With r2SCAN+rVV10//rev-vdW-DF2, we obtain for solid In2(C4H11OSi)2(CH2SiMe3)4 (C4H11OSi has SMILES C[Si](C)(C)C[O-], CH2SiMe3 has SMILES C[Si](C)(C)[CH2-]) (molecular crystal, space group P-1, 2 formula units per primitive cell, hypothetical packing copied from the Ga analogue) (remark: the same calculation in rev-vdW-DF2 missed its lab check on differences between like compounds; melting and decomposition are ignored; a very soft mode may overstate the entropy and pressure) a log10 VP (Pa, 25 °C) of -6.7, a log10 VP (Pa, 125 °C) of 0.3, a log10 VP (Pa, 175 °C) of 2.6, a log10 VP (Pa, 225 °C) of 4.4 and a solid–vapour equilibrium temperature at 1 Torr of 437 K.
With r2SCAN-D4//rev-vdW-DF2, we obtain for solid In(py)Br3 (molecular crystal, space group Pbca, 8 formula units per primitive cell) (remark: the same calculation in rev-vdW-DF2 missed its lab check on differences between like compounds; melting and decomposition are ignored; this method overstates metal-organics' vapor pressures, on average over tenfold) a log10 VP (Pa, 100 °C) of 0.9.
Calculations on solid Cr(C11H14)(CO)3 (C11H14 has SMILES CC1Cc2ccccc2C1C) (molecular crystal, space group P212121, 4 formula units per primitive cell) with r2SCAN+rVV10//rev-vdW-DF2 (remark: the same calculation in rev-vdW-DF2 missed its lab check on differences between like compounds; melting and decomposition are ignored) yield a log10 VP (Pa, 25 °C) of -3.1, a log10 VP (Pa, 50 °C) of -1.6, a log10 VP (Pa, 100 °C) of 0.9, a log10 VP (Pa, 150 °C) of 2.7 and a solid–vapour equilibrium temperature at 1 Torr of 406 K.
Calculations on solid Mg(C9H15BN)2 (C9H15BN has SMILES CC1=CB(N(C)C)C=C(C)[CH-]1) (molecular crystal, space group P21/c, 2 formula units per primitive cell) with rev-vdW-DF2 (remark: this method missed its lab check on differences between like compounds; melting and decomposition are ignored; this method overstates metal-organics' vapor pressures, on average over tenfold; a very soft mode may overstate the entropy and pressure; this functional's sublimation energies depend on the pseudopotentials) yield a log10 VP (Pa, 25 °C) of -4.0, a log10 VP (Pa, 100 °C) of 0.4, a log10 VP (Pa, 150 °C) of 2.5, a log10 VP (Pa, 200 °C) of 4.1 and a solid–vapour equilibrium temperature at 1 Torr of 414 K.
With rev-vdW-DF2, we obtain for solid Zn(C11H22N2OPS)2 (C11H22N2OPS has SMILES CC(C)P([S-])(=NC(=O)N1CCCC1)C(C)C) (molecular crystal, space group P-1, 2 formula units per primitive cell) (remark: this method missed its lab check on differences between like compounds; melting and decomposition are ignored; this method overstates metal-organics' vapor pressures, on average over tenfold; a very soft mode may overstate the entropy and pressure; this functional's sublimation energies depend on the pseudopotentials) a log10 VP (Pa, 225 °C) of 0.6, a log10 VP (Pa, 275 °C) of 2.5 and a log10 VP (Pa, 325 °C) of 4.1.
Calculations on solid Mo(C4H7)(C5H5)(CO)2 (C4H7 has SMILES C=C([CH2-])C) (molecular crystal, space group P21/c, 4 formula units per primitive cell, hypothetical packing copied from the Cr analogue) with PBE0-D4//rev-vdW-DF2 (remark: the same calculation in rev-vdW-DF2 missed its lab check on differences between like compounds; melting and decomposition are ignored; this method overstates metal-organics' vapor pressures, on average over tenfold) yield a log10 VP (Pa, 25 °C) of 0.8, a log10 VP (Pa, 50 °C) of 2.0, a log10 VP (Pa, 100 °C) of 3.8, a log10 VP (Pa, 150 °C) of 5.2 and a solid–vapour equilibrium temperature at 1 Torr of 327 K.
Calculations on solid Ni(tmeda)(acac)2 (molecular crystal, space group Pc, 2 formula units per primitive cell) with r2SCAN-D4//rev-vdW-DF2 (remark: the same calculation in rev-vdW-DF2 missed its lab check on differences between like compounds; melting and decomposition are ignored; this method overstates metal-organics' vapor pressures, on average over tenfold) yield a log10 VP (Pa, 25 °C) of -0.3, a log10 VP (Pa, 50 °C) of 1.2, a log10 VP (Pa, 100 °C) of 3.5, a log10 VP (Pa, 150 °C) of 5.2 and a solid–vapour equilibrium temperature at 1 Torr of 342 K.
Calculations on crystalline Ni(C6H14NO)2 in which C6H14NO corresponds to SMILES CN(C)C(C)(C)C[O-] (molecular crystal, space group Pbca, 4 formula units per primitive cell) with r2SCAN+rVV10//rev-vdW-DF2 (remark: the same calculation in rev-vdW-DF2 missed its lab check on differences between like compounds; melting and decomposition are ignored) yield a log10 VP (Pa, 125 °C) of -0.7.
With rev-vdW-DF2, we obtain for solid Sn(C7H11N2)2 (C7H11N2 has SMILES CN(C)Cc1ccc[n-]1) (molecular crystal, space group P21/c, 4 formula units per primitive cell) (remark: this method missed its lab check on differences between like compounds; melting and decomposition are ignored; this method overstates metal-organics' vapor pressures, on average over tenfold; this functional's sublimation energies depend on the pseudopotentials) a log10 VP (Pa, 25 °C) of -5.2, a log10 VP (Pa, 125 °C) of 0.2, a log10 VP (Pa, 175 °C) of 2.0, a log10 VP (Pa, 225 °C) of 3.4 and a solid–vapour equilibrium temperature at 1 Torr of 453 K.
With rev-vdW-DF2, we obtain for solid Cu(thd)2 (molecular crystal, space group P21/c, 2 formula units per primitive cell) (remark: this method missed its lab check on differences between like compounds; melting and decomposition are ignored; this method overstates metal-organics' vapor pressures, on average over tenfold; a very soft mode may overstate the entropy and pressure; this functional's sublimation energies depend on the pseudopotentials) a log10 VP (Pa, 125 °C) of -0.1 and a log10 VP (Pa, 175 °C) of 2.0.
Calculations on solid Mo2Cl10 (molecular crystal, space group P21/c, 4 formula units per primitive cell) with r2SCAN+rVV10//rev-vdW-DF2 (remark: the same calculation in rev-vdW-DF2 missed its lab check on differences between like compounds; melting and decomposition are ignored; the crystal's vibrations may need more k-points; the crystal's electronic state is unsure) yield a log10 VP (Pa, 25 °C) of -1.2, a log10 VP (Pa, 75 °C) of 1.1, a log10 VP (Pa, 125 °C) of 2.8, a log10 VP (Pa, 175 °C) of 4.1 and a solid–vapour equilibrium temperature at 1 Torr of 376 K.
Calculations on solid Fe2(C3H6Se2)(CO)6 (C3H6Se2 has SMILES [Se-]CCC[Se-]) (molecular crystal, space group P21, 2 formula units per primitive cell, an ordered model of a disordered crystal) with rev-vdW-DF2 (remark: this method missed its lab check on differences between like compounds; melting and decomposition are ignored; this method overstates metal-organics' vapor pressures, on average over tenfold; this functional's sublimation energies depend on the pseudopotentials) yield a log10 VP (Pa, 25 °C) of -0.9, a log10 VP (Pa, 75 °C) of 1.7, a log10 VP (Pa, 125 °C) of 3.6 and a solid–vapour equilibrium temperature at 1 Torr of 359 K.
With r2SCAN-D4//rev-vdW-DF2, we obtain for solid Ag(C8H23Si3)(C11H20N2) (C8H23Si3 has SMILES CC[Si-]([Si](C)(C)C)[Si](C)(C)C, C11H20N2 has SMILES CC(C)(C)n1[c-][n+](C(C)(C)C)cc1) (molecular crystal, space group P-1, 2 formula units per primitive cell) (remark: the same calculation in rev-vdW-DF2 missed its lab check on differences between like compounds; melting and decomposition are ignored; this method overstates metal-organics' vapor pressures, on average over tenfold; a very soft mode may overstate the entropy and pressure) a log10 VP (Pa, 150 °C) of 2.7, a log10 VP (Pa, 200 °C) of 4.4 and a log10 VP (Pa, 250 °C) of 5.8.
With rev-vdW-DF2, we obtain for solid Tl(acac) (molecular crystal, space group Iba2, 4 formula units per primitive cell) (remark: this method missed its lab check on differences between like compounds; melting and decomposition are ignored; this method overstates metal-organics' vapor pressures, on average over tenfold; the molecule's bonding changes as it leaves the crystal; this functional's sublimation energies depend on the pseudopotentials) a log10 VP (Pa, 25 °C) of -1.9, a log10 VP (Pa, 75 °C) of 0.6, a log10 VP (Pa, 125 °C) of 2.4, a log10 VP (Pa, 175 °C) of 3.8 and a solid–vapour equilibrium temperature at 1 Torr of 390 K.
Calculations on solid Ni(C8H16N3S2)2 (C8H16N3S2 has SMILES CCN(CC)C([S-])=NC(=S)N(C)C) (molecular crystal, space group P21/c, 2 formula units per primitive cell) with r2SCAN-D4//rev-vdW-DF2 (remark: the same calculation in rev-vdW-DF2 missed its lab check on differences between like compounds; melting and decomposition are ignored; this method overstates metal-organics' vapor pressures, on average over tenfold; a very soft mode may overstate the entropy and pressure) yield a log10 VP (Pa, 25 °C) of -13.5, a log10 VP (Pa, 275 °C) of 2.4, a log10 VP (Pa, 325 °C) of 4.0, a log10 VP (Pa, 375 °C) of 5.3 and a solid–vapour equilibrium temperature at 1 Torr of 540 K.
With rev-vdW-DF2, we obtain for solid Zn(C14H28N3OS)2 (C14H28N3OS has SMILES CC(C)N(C(=O)N=C([S-])N(C(C)C)C(C)C)C(C)C) (molecular crystal, space group P21, 2 formula units per primitive cell) (remark: this method missed its lab check on differences between like compounds; melting and decomposition are ignored; this method overstates metal-organics' vapor pressures, on average over tenfold; a very soft mode may overstate the entropy and pressure; this functional's sublimation energies depend on the pseudopotentials) a log10 VP (Pa, 200 °C) of 0.2.
Calculations on solid Cu(S2CNMe2)2 (molecular crystal, space group C2/c, 4 formula units per primitive cell) with PBE0-D4//rev-vdW-DF2 (remark: the same calculation in rev-vdW-DF2 missed its lab check on differences between like compounds; melting and decomposition are ignored; this method overstates metal-organics' vapor pressures, on average over tenfold; a very soft mode may overstate the entropy and pressure) yield a log10 VP (Pa, 175 °C) of 0.8.
Calculations on solid Fe(C5H4I)(C5H5) (C5H4I has SMILES Ic1cc[cH-]c1) (molecular crystal, space group Pc, 4 formula units per primitive cell) with PBE0-D4//rev-vdW-DF2 (remark: the same calculation in rev-vdW-DF2 missed its lab check on differences between like compounds; melting and decomposition are ignored; this method overstates metal-organics' vapor pressures, on average over tenfold) yield a log10 VP (Pa, 25 °C) of 0.8, a log10 VP (Pa, 75 °C) of 2.9, a log10 VP (Pa, 125 °C) of 4.4 and a solid–vapour equilibrium temperature at 1 Torr of 328 K.
Calculations on solid Mo(C9H14N2)(CO)5 (C9H14N2 has SMILES C=CCN1[C-]=[N+](CC=C)CC1) (molecular crystal, space group P21/c, 4 formula units per primitive cell, hypothetical packing copied from the W analogue) with r2SCAN-D4//rev-vdW-DF2 (remark: the same calculation in rev-vdW-DF2 missed its lab check on differences between like compounds; melting and decomposition are ignored; this method overstates metal-organics' vapor pressures, on average over tenfold) yield a log10 VP (Pa, 25 °C) of -1.3, a log10 VP (Pa, 50 °C) of 0.2, a log10 VP (Pa, 100 °C) of 2.7, a log10 VP (Pa, 150 °C) of 4.6 and a solid–vapour equilibrium temperature at 1 Torr of 360 K.
With r2SCAN+rVV10//rev-vdW-DF2, we obtain for solid Re(Et)O3 (molecular crystal, space group P21/c, 4 formula units per primitive cell) (remark: the same calculation in rev-vdW-DF2 missed its lab check on differences between like compounds; melting and decomposition are ignored) a log10 VP (Pa, -50 °C) of -3.4, a log10 VP (Pa, 0 °C) of -0.1, a log10 VP (Pa, 25 °C) of 1.1, a log10 VP (Pa, 50 °C) of 2.2 and a solid–vapour equilibrium temperature at 1 Torr of 322 K.
Calculations on solid Cu(C5H2F7N2)2 (C5H2F7N2 has SMILES N=C(C(F)=C([NH-])C(F)(F)F)C(F)(F)F) (molecular crystal, space group P42/n, 4 formula units per primitive cell) with PBE0-D4//rev-vdW-DF2 (remark: the same calculation in rev-vdW-DF2 missed its lab check on differences between like compounds; melting and decomposition are ignored; this method overstates metal-organics' vapor pressures, on average over tenfold) yield a log10 VP (Pa, 25 °C) of -1.7, a log10 VP (Pa, 75 °C) of 0.9, a log10 VP (Pa, 125 °C) of 2.8, a log10 VP (Pa, 175 °C) of 4.3 and a solid–vapour equilibrium temperature at 1 Torr of 378 K.
Calculations on solid Cd(diglyme)(hfac)2 (molecular crystal, space group P-1, 4 formula units per primitive cell) with r2SCAN-D4//rev-vdW-DF2 (remark: the same calculation in rev-vdW-DF2 missed its lab check on differences between like compounds; melting and decomposition are ignored; this method overstates metal-organics' vapor pressures, on average over tenfold) yield a log10 VP (Pa, 25 °C) of -2.2, a log10 VP (Pa, 75 °C) of 0.9, a log10 VP (Pa, 125 °C) of 3.3, a log10 VP (Pa, 175 °C) of 5.1 and a solid–vapour equilibrium temperature at 1 Torr of 372 K.
Calculations on solid Fe(C6H8P)(C5H5) (C6H8P has SMILES PCc1cc[cH-]c1) (molecular crystal, space group P21/c, 4 formula units per primitive cell) with r2SCAN-D4//rev-vdW-DF2 (remark: the same calculation in rev-vdW-DF2 missed its lab check on differences between like compounds; melting and decomposition are ignored; this method overstates metal-organics' vapor pressures, on average over tenfold) yield a log10 VP (Pa, 25 °C) of 1.3, a log10 VP (Pa, 75 °C) of 3.3, a log10 VP (Pa, 125 °C) of 4.8 and a solid–vapour equilibrium temperature at 1 Torr of 317 K.
With rev-vdW-DF2, we obtain for solid La2(OtBu)2(C5H5)4 (molecular crystal, space group P21/c, 2 formula units per primitive cell, hypothetical packing copied from the Er analogue) (remark: this method missed its lab check on differences between like compounds; melting and decomposition are ignored; this method overstates metal-organics' vapor pressures, on average over tenfold; a very soft mode may overstate the entropy and pressure; this functional's sublimation energies depend on the pseudopotentials) a log10 VP (Pa, 25 °C) of -10.9, a log10 VP (Pa, 200 °C) of 0.0, a log10 VP (Pa, 250 °C) of 1.8, a log10 VP (Pa, 300 °C) of 3.2 and a solid–vapour equilibrium temperature at 1 Torr of 534 K.